r2SCAN predicts that YSc2MgPt4 [R-3m] has a K0 of 115 GPa.
r2SCAN gives intermetallic Co8Zn [I4/mmm, #139] a K0 of 197 GPa.
r2SCAN gives Pd6PtZn [Fm-3m] a K0 of 192 GPa.
r2SCAN gives intermetallic NbCo2Zn [Fm-3m, #225] a K0 of 179 GPa.
r2SCAN predicts that DyCuS2 (dysprosium copper sulfide) [Pnma, #62] has a K0 of 79 GPa.
r2SCAN+rVV10 gives SrSbS2F [P-1, #2] a K0 of 32 GPa.
r2SCAN gives Sc3HfP4 [Cmmm] a K0 of 114 GPa.
r2SCAN predicts that MnCo2AuN [P4/mmm] has a K0 of 187 GPa.